aqueous [ZrCl2(OH)3(H2O)]⁻ ion, octahedral, singlet / B3LYP-D4/C-PCM with 12 explicit outer waters / mean bond length from Zr to Cl 2.632 Å / mean bond length from Zr to hydroxide 2.019 Å / mean bond length from Zr to water 2.269 Å / number of hydrogen bonds donated to the outer waters 3 / number of hydrogen bonds accepted from the outer waters 8